Computed values

HSE06 hybrid DFT run on Rb2ZnH4 (I4/mmm) finished: formation energy = -0.11 eV/atom
r2SCAN meta-GGA run on Sr2Bi2O7 (Imma), (010)-plane biaxial strain: +1% (remark: without LO-TO splitting) finished: top zone-centre optical mode = 667 cm⁻¹
r2SCAN meta-GGA run on CuAgB2S2Se2 (C2), (010)-plane biaxial strain: +1.6% finished: E_strain = 2.780 meV/atom, ⟨σ∥⟩ (tension positive) = 1.654 GPa
DFT (PBEsol) run on HgMoO4 (C2/c), (100)-plane biaxial strain: +2.4% (remark: without LO-TO splitting) finished: top zone-centre optical mode = 918 cm⁻¹
PBEsol+D3(BJ) run on TeO3 (R-3c) finished: ε(0) = 14.0
ωB97X run on InGa2N3 (P3m1) finished: theoretical VBM–CBM gap = 6.27 eV
optPBE-vdW run on Co2NiAl2 (R3m) finished: formation energy = -0.36 eV/atom
MACE-MPA-0+D3(BJ) (machine-learned potential) run on La2SeSO6Cl2 (Pm) finished: K0 = 39 GPa
B1WC run on TiRuAl2 (F-43m), at a pressure of 8 GPa (remark: without LO-TO splitting) finished: top zone-centre optical mode = 414 cm⁻¹
HISS run on Mn6InGaC2 (Fm-3m), under uniaxial strain of +1% in the [001] direction finished: atomic volume = 15.1 Å³ per atom
TM run on Ni3AgN (Pm-3m), (001)-plane biaxial strain: +1.5% finished: theoretical VBM–CBM gap = 0.00 eV
DFT (PBEsol) run on Al3P2As (Imm2), (100)-plane biaxial strain: +1.5% finished: a-axis length = 3.880 angstrom, unit-cell edge length b = 11.92 angstrom, unit-cell parameter c = 5.618 angstrom, density = 2.784 g/cm^3, mean nearest-neighbour distance = 2.398 angstrom, minimum first-shell coordination distance d_min of P = 2.386 angstrom
PET-OMAD-S (machine-learned potential) run on Mg2Y3Sc (P4/mmm), under uniaxial strain of -1.5% in the [100] direction finished: atomic volume = 26.8 Å³ per atom
r2SCAN meta-GGA run on KYIn2Br6 (R3) finished: electron effective mass m* = 1.59 m_0
HSE06 hybrid DFT run on BeZnPb2SbPAs2 (P1) finished: atomic volume = 25.6 Å³ per atom
SevenNet-0 (machine-learned potential) run on BaZn2SiSn (I4mm) finished: K0 = 45 GPa